compound; space group; theory; shear modulus (Hill average) [GPa]; Young's modulus (Hill average) [GPa]; elastic constant C11 [GPa]; elastic constant C12 [GPa]; elastic constant C13 [GPa]; elastic constant C33 [GPa]
Hf2SnS4Se2; No. 164; MACE-MPA-0+D3(BJ) (machine-learned potential); 21.69; 53.79; 128.0; 31.23; 5.58; 36.07